| Crystal | Symmetry | Case | Theory | Remark | Result | observed |
|---|---|---|---|---|---|---|
| ordered In1.5Al0.5O3 | Cm | - | PBEsol | - | theoretical band gap 0.88 eV | - |
| hafnium zirconium nitride (Hf6ZrN7) | C2/m | - | r²SCAN | - | cell length a 10.62 Å; cell parameter along the b axis 3.190 Å; unit-cell edge length c 9.609 Å; ρ_calc 12.92 g cm⁻³; mean NN distance 2.243 Å; conventional unit cell angle β 95.66 deg | - |
| 2H-WSe2 | - | (0001)-plane biaxial strain: +2.4%, cell clamped out of plane | PET-OMAD-S+D3(BJ) (machine-learned potential) | - | E(ε) − E(0) 17.47 meV per atom; ⟨σ∥⟩ (tension positive) 5.867 GPa | - |
| Ga2Al2BP5 | R3m | -4.5% uniaxial strain along [11-20] | PBE | - | mean strain normal to the load axis 1.044 % | - |
| ordered Hf0.5Ti0.5O2 | Cm | - | r²SCAN | - | distance from oxygen to the closest atom in its first coordination shell 1.740 Å; maximum distance from O to its first-shell neighbors 2.324 Å | - |
| Ba2ZrRuO6 | C2/m | - | PBE | - | largest on-site spin moment 1.380 Bohr magnetons | - |
| tin platinum sulfide (SnPtS4) | P2/m | - | PBE+D3(BJ) | - | electron effective mass 0.48 m_e | - |
| In2GaAs3 | I-4m2 | on the lattice of In2GaP3 | PBE | - | theoretical minimum direct band gap 0.202 eV | - |
| strontium manganese gallium oxide (SrMnGa4O8) | Imm2 | - | r²SCAN | - | largest on-site spin moment 4.590 Bohr magnetons | - |
| yttrium scandium oxide (YScO3) | I4/mcm | - | r²SCAN | - | enthalpy of formation -3.67 eV per atom | - |
| ordered W0.5Mo0.5Se2 | P-6m2 | biaxial ε∥ = +1.5%, (0001) plane | PET-OMAD-S+D3(BJ) (machine-learned potential) | - | E(ε) − E(0) 6.342 meV per atom; ⟨σ∥⟩ (tension positive) 3.523 GPa | - |
| TaAlN2O | Fmmm | - | PBE | - | cell volume per atom 12.2 Å³/atom | - |
| ordered ZnSe0.5Te0.5 | R3m | biaxial ε∥ = -2%, (0001) plane | r²SCAN | - | theoretical band gap 0.93 eV | unstrained ZnSe0.5Te0.5 (alloy, F-43m): band gap 2.3 eV |
| zinc-blende AlP | F-43m | +2.25% shear strain between [110] and [001] | PBEsol | doubtful | electron effective mass 0.32 m_e | - |
| SnCdP2 chalcopyrite | - | - | PBEsol | - | lowest ω_opt(Γ) (< 0 if imaginary) 56.20 cm^-1 | - |
| RuPO3 | - | sheet | r²SCAN | - | net magnetization 0.00 Bohr magnetons per atom | - |